{"formula": "Ru(0001), with a quarter layer of O in hcp hollows (2×2)", "case": "reaction MoOCl4 → MoCl4* + O*, 1.01 nm² cell", "xc": "r2SCAN+rVV10", "atoms-in-molecules (AIM) charge of the reacting Ru atom at the transition state [e]": 0.14, "atoms-in-molecules (AIM) charge of the reacting Mo atom at the transition state [e]": 1.79, "atoms-in-molecules (AIM) charge of the reacting O atom at the transition state [e]": -0.88}